r2SCAN run on Rb₂LaNpO₆ (space group Fm3̄m, #225) finished: highest NQR line (O) = 0.576 MHz
r2SCAN+rVV10 run on Ni₂PdSe₆ (space group C2/m, #12) finished: mean Bader basin volume (Ni) = 10.6 Å³, mean Bader basin volume (Pd) = 15.6 Å³, mean Bader basin volume (Se) = 21.9 Å³